When a Zn atom (neighbours O at 1.95, 1.97, 2.11 and 2.14 Å; nearest metal Zn at 2.74 Å; 2.6 Å from the defect) at an O vacancy (charge +1; the missing O was bonded to 1 Ga and 2 Zn; nearest metals Zn at 1.8 Å, Zn at 2.6 Å, Ga at 3.5 Å, Zn at 3.6 Å and Zn at 3.6 Å) in InGaZnO₄ (amorphous) is calculated with HSE06 on r2SCAN geometries (remark: not checked against measurements; a learned potential made the glass; it may ionize in a larger cell; the isotropic part lacks core polarization; this form is never the stable one in HSE06), the isotropic part of the ⁶⁷Zn hyperfine interaction is 93.0 MHz, the smallest-magnitude principal value of the ⁶⁷Zn hyperfine tensor is 84.0 MHz, the ⁶⁷Zn HFC tensor principal value of intermediate magnitude is 91.0 MHz and the ⁶⁷Zn hyperfine coupling Azz (largest-magnitude principal value) is 105 MHz.
We ran RPBE on Ta on Zr's site next to a vacancy of Zr in rock-salt ZrN (space group Fm-3m) (in the lowest form on its migration path) (remark: a rival form or path lies close; not checked against measurements) and found that its V_rel is -6.3 Å³.